AlCrV<sub>2</sub> [P4/mmm, #123]; r²SCAN; electric field gradient V<sub>zz</sub> at V -0.61 ×10²¹ V/m²; EFG asymmetry parameter η at the V site 0.00; V quadrupolar coupling magnitude 0.767 MHz; highest NQR transition frequency for V 0.164 MHz; electric field gradient V<sub>zz</sub> at Cr 2.54 ×10²¹ V/m²; EFG asymmetry parameter η at the Cr site 0.00